Compound & Space group & System & Theory & Remark & Work function [eV] \\
\hline
Sc6Ru5Co & Immm & (001)-oriented surface, 6.7 Å thick film & HISS & - & 4.3 \\
YNiCu & Pmma & (100)-oriented surface, 10.0 Å thick film & HSE & - & 3.5 \\
LaYNi4Sn2 & P-6m2 & (11-20)-oriented surface, 4.3 Å thick film & vdW-DF & - & 2.8 \\
Ba2ZnAl2 & Immm & (010)-oriented surface, 13.7 Å thick film & GGA-PBEsol & - & 3.1 \\
W7Cr6 & R-3m & (10-11)-oriented surface, 4.1 Å thick film & HISS & doubtful & 4.4 \\
ZrTaSi & I4/mmm & (001)-oriented surface, 21.9 Å thick film & r²SCAN & - & 3.0 \\
WRu2Si & - & film, in (110) orientation,, approximately 8 Å thick, indexed in the unit cell of the ordered structure & DFT-LDA & - & 5.0 \\
MoInO4 & Cmmm & (010) surface, 6.8 Å film & r2SCAN+rVV10 & - & 5.1 \\
Al2V2O7 & C2/c & (001)-oriented surface, 9.7 Å thick film & GGA-PBEsol & - & 5.0 \\
CoPtNiAl & R3m & (11-20) surface, 6.7 Å film & r²SCAN & doubtful & 4.7 \\
SrZnGa & Imm2 & (100)-oriented surface, 9.2 Å thick film & HSE & - & 3.3 \\
Fe3PdNi6 & P21/m & (001) surface, 8.2 Å film & r²SCAN & - & 4.4 \\